Simulation summary

crystal & space group & system & functional & density of states N(E) averaged over approximately E$_F$ ± 0.2 eV [states/eV per atom] \\
\hline
tetragonal Y$_2$Co$_4$Si$_3$P & P4mm & no spin & HSE06 & 0.237 \\
Ti3Ru4 & I4/mmm & - & AM05 & 1.019 \\
tetragonal hafnium germanide (Hf$_3$Ge$_2$) & P4/mbm & at 2.5 GPa & HSE03 & 0.533 \\
tetragonal AgBaOH & P4/nmm & - & HSE06 & 0.040 \\
trigonal tungsten molybdenum nitride (WMo$_5$N$_3$) & P3m1 & +3% biaxial strain in the (0001) plane & vdW-DF-C09 & 0.634 \\
Zr4Ti2VBi & Amm2 & - & r2SCAN+SOC & 1.133 \\
rhombohedral platinum sulfide (Pt$_3$S$_4$) & R$\bar{3}$m & at 1 GPa & r²SCAN & 0.287 \\
trigonal Ti$_5$Ir$_3$Ga$_2$ intermetallic & P3m1 & - & HSE06 & 0.664 \\